compound; case; functional; remark; result
rutile-type TiO2(101)/Co(0001) interface; -; r2SCAN+rVV10; -; interfacial separation 1.62 angstrom
Sr5Si3/Si(100) Schottky contact, with Er segregation; -; DFT (r2SCAN); -; interfacial energy 0.07 J m-2
crystalline Hf3VC4 on amorphous Al2O3 with 7 O/nm² between them; -; DFT (r2SCAN); "a learned potential made the glass; this method failed its lab check"; effective metal work function 3.865 eV
interfacial Pd_Ti in TiSi(101)/Si(001); sheet concentration of 1.69×10¹⁴ atoms/cm²; hybrid DFT (HSE06); "another sort of site lies lower; a lone dopant may differ; an idealized interface; the same calculation in r2SCAN failed its lab check"; "relative energy of the interface interstitial (main interface site as zero) -1.10 eV; energy change on moving the impurity from the main interface site to the Ti site in the second atomic layer of TiSi 0.00 eV; ΔE vs. main interface site (Ti site, 3rd atomic layer of TiSi) -0.02 eV; energy difference ΔE (Ti site in the bulk-like region of TiSi minus main interfacial site) -0.01 eV"
ZrSiO4(101)/Sn(100) interface; -; r2SCAN+rVV10; this method failed a lab check: a work of adhesion's change between two substrates; "work of separation W_sep 0.77 J m-2; metal–substrate work of adhesion Wa (not exceeding 2σ_metal) 0.77 J m-2; equilibrium wetting angle θeq 73 °"
PtSSe/WS2 bilayer; -; HSE06 with r2SCAN's spin-orbit shift; -; "calculated band gap of WS2 2.044 eV; calculated band gap of PtSSe 2.111 eV"
Mg2Y on AlGaN2(000-1); -; DFT (r2SCAN); -; interfacial energy -0.44 J m-2
Pm-3m LaSn3(110)/I-42d CuPN2(110); -; r2SCAN+rVV10 with HSE06 band edges; this method failed a lab check: a barrier's change between two metals on one substrate; "n-type Schottky barrier height 2.12 eV; p-type Schottky barrier height 1.16 eV"